Crystal, Space group, Case, Theory, Remark, Result
MgSO4, Cmcm, +1.8% shear strain between [010] and [100], DFT (PBE), -, strain energy per atom 0.495 meV per atom; shearing stress (τ) 0.760 GPa
orthorhombic CoCuAl, Imma, pressure: 12 GPa, revPBE, -, total magnetic moment per atom 0.28 μ_B/atom
cubic Mn20Al3B6, Fm-3m, -, DFT (PBE), -, unit-cell edge length a 10.60 Å
orthorhombic BaSrZr2O6, Amm2, -1.5% uniaxial deformation along [010], rigid-ion Morse (force field), doubtful, strain energy per atom 2.380 meV per atom; uniaxial stress (tension positive) -3.493 GPa
rhombohedral sodium lutetium sulfide (NaLuS2), R-3m, +1.5% uniaxial deformation along [1-100], DFT (r2SCAN), -, calculated direct band gap 3.642 eV
cubic Sr3PbF8, Pm-3m, -, DFT (PBE), -, C44 25.85 GPa; Poisson's ratio (Hill) 0.307; polycrystalline longitudinal sound velocity 4.559 km s⁻¹; polycrystalline transverse sound velocity 2.404 km s⁻¹; Debye temperature (elastic) 310.7 K
monoclinic Li3Fe4NiO8, C2/m, -, DFT (r2SCAN), -, total magnetic moment per atom 0.44 μ_B/atom
gamma-TiCu, -, -, DFT (r2SCAN), doubtful: it includes the strain energy of another functional's geometry, relative total energy (P-6m2 phase taken as zero) -299.3 meV per atom
TiMoSe4, Imma, -, DFT (PBE), -, lowest optical phonon frequency at Γ (imaginary shown as negative) -131.7 1/cm
hcp platinum, P6_3/mmc, ε_biax = +4.5% in the (0001) plane, MACE-MPA-0 (machine-learned potential), -, lowest optical phonon frequency at Γ (imaginary shown as negative) 34.74 1/cm
Ga2Se2Te, -, freestanding sheet, DFT (PBE), -, work function 5.31 eV
rhombohedral La2PbZrO6, R-3, -, DFT (PBEsol), -, bulk modulus K 95 GPa
orthorhombic YReOs2Si2, Cmmm, -, SCAN, doubtful, electronic density of states near the Fermi level (within about 0.2 eV) 0.667 states/eV per atom
monoclinic Cd2Zn6S6TeSe, Pm, ε_biax = +3% in the (100) plane, DFT (PBE), -, calculated direct band gap 0.532 eV
Ni8Ge3Si5, Pm, -0.75% biaxial strain in the (001) plane, PET-OMat-S (machine-learned potential), -, volume per atom 12.6 Å^3/atom
trigonal LiGaSSe, P3m1, ε_biax = +2% in the (0001) plane, PBE+D3(BJ), -, electronic density of states near the Fermi level (within about 0.2 eV) 0.166 states/eV per atom; strain energy per atom 2.990 meV per atom; mean biaxial stress (tension positive) 1.258 GPa